[PBEsol] Ba2ZrTiO6 in Pmm2, +0.8% uniaxial strain along [100]: CBM effective mass = 0.77 m_e
[GLLB-SC] AlBN2 in P3m1, +3% biaxial strain in the (0001) plane: CBM effective mass = 0.57 m_e
[r2SCAN] Ga₃InO₈Zn₂ in R3̄m, rhombohedral: CBM effective mass = 0.25 m_e
[rSCAN] Ba₂O₆SnZr in P4/mmm, tetragonal, uniaxial [100] strain of +0.5%: CBM effective mass = 0.33 m_e
[PBEsol] O₃SnZn in R32, rhombohedral: CBM effective mass = 0.18 m_e
[rVV10] ordered Ge₀.₂₅Sn₀.₇₅O in P4mm, tetragonal: CBM effective mass = 0.29 m_e
[r2SCAN] Bi₂O₆PbZr in Pmm2, orthorhombic: CBM effective mass = 0.57 m_e
[LDA] ordered Sn₀.₅Ge₀.₅O₂ in P2₁/c, monoclinic: CBM effective mass = 0.15 m_e
[PBE] Li5AsO in F-43m: CBM effective mass = 0.07 m_e
[vdW-DF2] AlNbO₄ in P4̄m2, tetragonal (remark: doubtful): CBM effective mass = 0.72 m_e
[PBEsol] Ba2SnTiO6 in P4/mmm, +1% biaxial strain in the (110) plane (remark: doubtful): CBM effective mass = 0.65 m_e
[mBJ] Ga5BN6 in R3: CBM effective mass = 0.28 m_e
[PBE] Zn2Cd2SSeTe2 in Pmm2: CBM effective mass = 0.07 m_e
[PBE+U] BrCu₄N in P4̄3m, cubic: CBM effective mass = 0.37 m_e
[PBE] ordered Sn₀.₅Si₀.₅O₂ in P2₁, monoclinic, in the GeSiO₄ lattice: CBM effective mass = 0.48 m_e
[PBEsol] Al2PAs in P3m1, +3.6% shear strain between [0001] and [1-100] (remark: doubtful): CBM effective mass = 0.36 m_e